Calculations on the neutral Si vacancy (site 2 of 5) in 15R-silicon carbide (70 atoms per supercell) with PBEsol+D3(BJ) yield a net spin magnetization integrated over the cell of 2 μ_B and a largest on-site spin moment of 0.200 μ_B.